Relaxed structures from a DFT study of MoSi2 (P6222); C40 structure, in shear on (11-21) along [1-100]

They can include metastable forms, forms that only their symmetry keeps from distorting, and reference structures, such as a clean host or a free molecule. Many lattices were held, and may come from another functional.

The crystal (3 Mo and 6 Si atoms), relaxed in r2SCAN with its shear strain held at 1.4% and its other strains free:
9
Lattice="4 0.7547 2.1649 -3.9405 0.7547 2.1649 0.0347 -6.2092 2.1649" pbc="T T T"
Si 0.672 -0.664 1.425
Si -0.621 -2.733 2.149
Mo 2.017 -2.727 2.164
Si -0.597 0.104 3.629
Mo 2.035 0.097 3.608
Si -2.611 -4.42 3.967
Mo 0.059 -4.42 3.969
Si 2.728 -4.42 3.967
Si 0.711 -1.966 4.349

The crystal (3 Mo and 6 Si atoms), relaxed in r2SCAN with its shear strain held at 3.5% and its other strains free:
9
Lattice="4.0438 0.7556 2.1675 -3.8948 0.7556 2.1675 0.0861 -6.2067 2.1675" pbc="T T T"
Si 0.704 -0.663 1.427
Si -0.577 -2.731 2.156
Si -0.516 0.107 3.637
Mo 2.11 0.099 3.611
Si -2.522 -4.417 3.968
Mo 0.147 -4.418 3.974
Si 2.814 -4.417 3.968
Mo -1.83 -1.969 4.334
Si 0.802 -1.964 4.354

The crystal (3 Mo and 6 Si atoms), relaxed in r2SCAN with its shear strain held at 7% and its other strains free:
9
Lattice="4.1187 0.7594 2.1759 -3.8201 0.7594 2.1759 0.1699 -6.1959 2.1759" pbc="T T T"
Si 0.757 -0.66 1.43
Si -0.503 -2.721 2.172
Mo 2.143 -2.716 2.174
Mo 2.236 0.106 3.624
Si -0.379 0.115 3.658
Si -2.376 -4.404 3.978
Mo 0.292 -4.407 3.99
Si 2.956 -4.406 3.977
Si 0.951 -1.954 4.372

The crystal (3 Mo and 6 Si atoms), relaxed in r2SCAN with its shear strain held at 10.5% and its other strains free:
9
Lattice="4.1934 0.7658 2.1902 -3.7442 0.7658 2.1902 0.2493 -6.1776 2.1902" pbc="T T T"
Si 0.807 -0.655 1.435
Si -0.429 -2.705 2.194
Mo 2.362 0.118 3.646
Si -0.239 0.128 3.69
Si -2.232 -4.382 4
Mo 0.435 -4.388 4.018
Si 3.091 -4.387 3.996
Mo -1.527 -1.935 4.376
Si 1.099 -1.936 4.403

The crystal (3 Mo and 6 Si atoms), relaxed in r2SCAN with its shear strain held at 14% and its other strains free:
9
Lattice="4.2719 0.7752 2.2108 -3.6699 0.7752 2.2108 0.3195 -6.151 2.2108" pbc="T T T"
Si 0.856 -0.647 1.442
Si -0.358 -2.684 2.223
Mo 2.284 -2.68 2.201
Si -0.095 0.148 3.734
Mo 2.492 0.136 3.68
Si -2.095 -4.351 4.035
Si 3.219 -4.358 4.026
Mo 0.575 -4.358 4.06
Si 1.241 -1.909 4.445

The crystal (3 Mo and 6 Si atoms), relaxed in r2SCAN with its shear strain held at 17.5% and its other strains free:
9
Lattice="4.3546 0.7851 2.2373 -3.598 0.7851 2.2373 0.3826 -6.1124 2.2373" pbc="T T T"
Si 0.9 -0.638 1.448
Mo 2.343 -2.65 2.218
Si -0.289 -2.655 2.262
Mo 2.624 0.157 3.723
Si 0.05 0.171 3.79
Si -1.962 -4.307 4.084
Mo 0.715 -4.32 4.117
Si 3.339 -4.32 4.064
Si 1.382 -1.877 4.498

The crystal (3 Mo and 6 Si atoms), relaxed in r2SCAN with its shear strain held at 24.5% and its other strains free:
9
Lattice="4.5522 0.8088 2.3114 -3.4869 0.8088 2.3114 0.5108 -5.972 2.3114" pbc="T T T"
Si 0.976 -0.611 1.459
Si -0.139 -2.583 2.387
Mo 2.908 0.218 3.841
Si 0.346 0.236 3.953
Si -1.707 -4.162 4.213
Si 3.574 -4.17 4.153
Mo 1.023 -4.181 4.299
Mo -1.04 -1.753 4.549
Si 1.685 -1.779 4.663

The crystal (3 Mo and 6 Si atoms), relaxed in r2SCAN with its shear strain held at 22.75% and its other strains free:
9
Lattice="4.4961 0.8025 2.2895 -3.507 0.8025 2.2895 0.4745 -6.0187 2.2895" pbc="T T T"
Mo -1.663 -0.603 1.518
Si 0.96 -0.619 1.457
Si -0.18 -2.603 2.346
Si 0.272 0.217 3.904
Si 3.511 -4.223 4.129
Si -1.773 -4.208 4.175
Mo 0.938 -4.227 4.243
Mo -1.084 -1.787 4.524
Si 1.603 -1.808 4.611

The crystal (3 Mo and 6 Si atoms), relaxed in r2SCAN with its shear strain held at 21% and its other strains free:
9
Lattice="4.4462 0.7963 2.2707 -3.5345 0.7963 2.2707 0.4436 -6.055 2.2707" pbc="T T T"
Si 0.94 -0.627 1.453
Si -0.217 -2.621 2.315
Mo 2.761 0.184 3.776
Si 0.198 0.2 3.863
Si 3.453 -4.261 4.107
Si -1.835 -4.246 4.143
Mo 0.861 -4.263 4.196
Mo -1.136 -1.815 4.501
Si 1.53 -1.835 4.571

The crystal (3 Mo and 6 Si atoms), relaxed in PBEsol with its shear strain held at 1.4% and its other strains free:
9
Lattice="3.9924 0.7527 2.1611 -3.9331 0.7527 2.1611 0.0352 -6.2041 2.1611" pbc="T T T"
Si 0.673 -0.663 1.425
Si -0.621 -2.731 2.148
Mo 2.014 -2.726 2.161
Si -0.597 0.101 3.621
Mo 2.032 0.095 3.602
Si -2.602 -4.418 3.96
Mo 0.059 -4.418 3.962
Si 2.72 -4.418 3.959
Si 0.711 -1.968 4.339

The crystal (3 Mo and 6 Si atoms), relaxed in PBEsol with its shear strain held at 3.5% and its other strains free:
9
Lattice="4.0365 0.7537 2.1636 -3.8883 0.7537 2.1636 0.0882 -6.2012 2.1636" pbc="T T T"
Si 0.706 -0.662 1.427
Si -0.576 -2.728 2.154
Mo 2.062 -2.723 2.163
Si -0.516 0.104 3.629
Mo 2.107 0.097 3.605
Si -2.513 -4.414 3.961
Mo 0.148 -4.415 3.966
Si 2.808 -4.415 3.96
Si 0.802 -1.965 4.344

The crystal (3 Mo and 6 Si atoms), relaxed in PBEsol with its shear strain held at 7% and its other strains free:
9
Lattice="4.1104 0.7573 2.1724 -3.8131 0.7573 2.1724 0.1725 -6.1905 2.1724" pbc="T T T"
Si 0.759 -0.659 1.431
Si -0.501 -2.718 2.17
Mo 2.14 -2.715 2.171
Si -0.379 0.112 3.65
Mo 2.233 0.104 3.619
Si -2.367 -4.402 3.971
Mo 0.293 -4.404 3.983
Si 2.948 -4.405 3.969
Si 0.951 -1.954 4.363

The crystal (3 Mo and 6 Si atoms), relaxed in PBEsol with its shear strain held at 10.5% and its other strains free:
9
Lattice="4.1852 0.764 2.1871 -3.7379 0.764 2.1871 0.2534 -6.1716 2.1871" pbc="T T T"
Si 0.811 -0.653 1.437
Si -0.426 -2.702 2.193
Mo 2.214 -2.7 2.184
Mo 2.359 0.116 3.643
Si -0.239 0.126 3.682
Si -2.223 -4.379 3.994
Mo 0.437 -4.383 4.01
Si 3.084 -4.385 3.988
Si 1.098 -1.935 4.395

The crystal (3 Mo and 6 Si atoms), relaxed in PBEsol with its shear strain held at 14% and its other strains free:
9
Lattice="4.2622 0.7718 2.2072 -3.6627 0.7718 2.2072 0.325 -6.1439 2.2072" pbc="T T T"
Si 0.861 -0.646 1.444
Si -0.353 -2.68 2.223
Mo 2.283 -2.679 2.2
Si -0.097 0.143 3.724
Mo 2.488 0.131 3.673
Si 3.211 -4.358 4.017
Si -2.085 -4.348 4.03
Mo 0.575 -4.354 4.052
Si 1.241 -1.911 4.436

The crystal (3 Mo and 6 Si atoms), relaxed in PBEsol with its shear strain held at 17.5% and its other strains free:
9
Lattice="4.3447 0.7816 2.2332 -3.591 0.7816 2.2332 0.3885 -6.1045 2.2332" pbc="T T T"
Si 0.907 -0.637 1.45
Mo 2.344 -2.648 2.217
Si -0.282 -2.651 2.262
Mo 2.62 0.152 3.714
Si 0.048 0.166 3.778
Si -1.953 -4.304 4.078
Mo 0.714 -4.316 4.109
Si 3.329 -4.318 4.053
Si 1.381 -1.878 4.487

The crystal (3 Mo and 6 Si atoms), relaxed in PBEsol with its shear strain held at 24.5% and its other strains free:
9
Lattice="4.5366 0.8054 2.3063 -3.4735 0.8054 2.3063 0.5115 -5.9684 2.3063" pbc="T T T"
Mo -1.631 -0.593 1.529
Si 0.993 -0.608 1.467
Si -0.134 -2.578 2.38
Si 0.343 0.23 3.936
Si 3.557 -4.177 4.143
Si -1.703 -4.162 4.208
Mo 1.012 -4.181 4.282
Mo -1.026 -1.759 4.548
Si 1.672 -1.781 4.639

The crystal (3 Mo and 6 Si atoms), relaxed in PBEsol with its shear strain held at 22.75% and its other strains free:
9
Lattice="4.4828 0.7994 2.2862 -3.4962 0.7994 2.2862 0.4772 -6.01 2.2862" pbc="T T T"
Mo -1.653 -0.602 1.519
Si 0.972 -0.616 1.465
Si -0.175 -2.597 2.344
Si 0.269 0.213 3.893
Si 3.497 -4.223 4.121
Si -1.765 -4.204 4.173
Mo 0.935 -4.222 4.231
Mo -1.077 -1.791 4.523
Si 1.594 -1.808 4.596

The crystal (3 Mo and 6 Si atoms), relaxed in PBEsol with its shear strain held at 21% and its other strains free:
9
Lattice="4.4347 0.7928 2.2674 -3.5259 0.7928 2.2674 0.4481 -6.0453 2.2674" pbc="T T T"
Mo -1.676 -0.613 1.505
Si 0.951 -0.624 1.459
Si -0.21 -2.617 2.315
Si 0.196 0.195 3.852
Si 3.44 -4.259 4.097
Si -1.828 -4.242 4.138
Mo 0.859 -4.257 4.187
Mo -1.13 -1.819 4.498
Si 1.525 -1.834 4.559

The crystal (3 Mo and 6 Si atoms), relaxed in RPBE with its shear strain held at 1.4% and its other strains free:
9
Lattice="4.0396 0.763 2.1862 -3.9796 0.763 2.1862 0.0352 -6.2626 2.1862" pbc="T T T"
Si 0.679 -0.669 1.439
Si -0.628 -2.755 2.171
Mo 2.055 0.101 3.643
Si -0.603 0.108 3.664
Si -2.635 -4.456 4.006
Mo 0.059 -4.456 4.008
Si 2.754 -4.456 4.006
Mo -1.942 -1.987 4.372
Si 0.719 -1.981 4.39

The crystal (3 Mo and 6 Si atoms), relaxed in RPBE with its shear strain held at 3.5% and its other strains free:
9
Lattice="4.0848 0.7642 2.1888 -3.9345 0.7642 2.1888 0.0876 -6.2594 2.1888" pbc="T T T"
Si 0.712 -0.668 1.441
Si -0.583 -2.752 2.178
Mo 2.132 0.103 3.647
Si -0.521 0.111 3.673
Si -2.547 -4.452 4.007
Mo 0.148 -4.453 4.013
Si 2.842 -4.454 4.007
Mo -1.848 -1.983 4.376
Si 0.81 -1.977 4.396

The crystal (3 Mo and 6 Si atoms), relaxed in RPBE with its shear strain held at 7% and its other strains free:
9
Lattice="4.1607 0.7681 2.1979 -3.8591 0.7681 2.1979 0.1712 -6.2477 2.1979" pbc="T T T"
Si 0.765 -0.664 1.444
Si -0.508 -2.742 2.194
Si -0.382 0.119 3.695
Mo 2.259 0.111 3.661
Si -2.4 -4.439 4.019
Mo 0.294 -4.441 4.031
Si 2.984 -4.442 4.017
Mo -1.694 -1.969 4.393
Si 0.961 -1.966 4.415

The crystal (3 Mo and 6 Si atoms), relaxed in RPBE with its shear strain held at 10.5% and its other strains free:
9
Lattice="4.237 0.7749 2.2133 -3.7832 0.7749 2.2133 0.2509 -6.228 2.2133" pbc="T T T"
Si 0.816 -0.658 1.45
Si -0.432 -2.725 2.217
Si -0.241 0.134 3.729
Mo 2.386 0.123 3.686
Si -2.256 -4.416 4.044
Si 3.12 -4.422 4.038
Mo 0.439 -4.42 4.061
Mo -1.543 -1.947 4.421
Si 1.109 -1.946 4.447

The crystal (3 Mo and 6 Si atoms), relaxed in RPBE with its shear strain held at 14% and its other strains free:
9
Lattice="4.3166 0.7833 2.2346 -3.7084 0.7833 2.2346 0.3215 -6.1996 2.2346" pbc="T T T"
Si 0.865 -0.651 1.456
Si -0.36 -2.701 2.249
Mo 2.517 0.139 3.719
Si -0.097 0.152 3.774
Si -2.117 -4.384 4.082
Mo 0.58 -4.39 4.105
Si 3.248 -4.394 4.068
Mo -1.4 -1.916 4.459
Si 1.253 -1.921 4.49

The crystal (3 Mo and 6 Si atoms), relaxed in RPBE with its shear strain held at 17.5% and its other strains free:
9
Lattice="4.4017 0.7931 2.262 -3.6372 0.7931 2.262 0.3845 -6.1587 2.262" pbc="T T T"
Si 0.91 -0.642 1.462
Si -0.289 -2.671 2.289
Si 0.05 0.175 3.832
Mo 2.651 0.161 3.763
Si 3.369 -4.354 4.107
Si -1.984 -4.338 4.134
Mo 0.722 -4.351 4.166
Mo -1.27 -1.875 4.502
Si 1.394 -1.887 4.544

The crystal (3 Mo and 6 Si atoms), relaxed in RPBE with its shear strain held at 21% and its other strains free:
9
Lattice="4.4962 0.8033 2.2986 -3.5759 0.8033 2.2986 0.4492 -6.0946 2.2986" pbc="T T T"
Mo -1.702 -0.615 1.526
Si 0.953 -0.629 1.471
Si -0.215 -2.637 2.347
Si 0.2 0.204 3.913
Si -1.855 -4.272 4.198
Si 3.485 -4.291 4.153
Mo 0.876 -4.289 4.255
Mo -1.157 -1.826 4.549
Si 1.542 -1.842 4.62

The crystal (3 Mo and 6 Si atoms), relaxed in RPBE with its shear strain held at 24.5% and its other strains free:
9
Lattice="4.6044 0.8149 2.3402 -3.5288 0.8149 2.3402 0.5164 -6.0094 2.3402" pbc="T T T"
Mo -1.661 -0.594 1.548
Si 0.985 -0.614 1.475
Si -0.135 -2.598 2.424
Si 0.349 0.238 4.003
Si 3.608 -4.192 4.2
Si -1.721 -4.188 4.276
Mo 1.037 -4.206 4.359
Mo -1.066 -1.763 4.595
Si 1.702 -1.79 4.714

The crystal (3 Mo and 6 Si atoms), relaxed in RPBE with its shear strain held at 22.75% and its other strains free:
9
Lattice="4.5485 0.8084 2.32 -3.5506 0.8084 2.32 0.4829 -6.0536 2.32" pbc="T T T"
Mo -1.68 -0.605 1.538
Si 0.971 -0.621 1.474
Si -0.174 -2.617 2.385
Si 0.276 0.219 3.959
Si -1.793 -4.232 4.234
Si 3.542 -4.249 4.177
Mo 0.958 -4.249 4.31
Mo -1.108 -1.796 4.574
Si 1.622 -1.816 4.67

The crystal (3 Mo and 6 Si atoms), relaxed in RPBE with its shear strain held at 19.6% and its other strains free:
9
Lattice="4.4565 0.7988 2.2834 -3.5984 0.7988 2.2834 0.4226 -6.1226 2.2834" pbc="T T T"
Mo -1.721 -0.622 1.516
Si 0.936 -0.635 1.467
Si -0.245 -2.651 2.323
Si 0.141 0.191 3.88
Si 3.436 -4.32 4.134
Si -1.907 -4.301 4.17
Mo 0.813 -4.316 4.217
Mo -1.2 -1.848 4.53
Si 1.483 -1.862 4.589
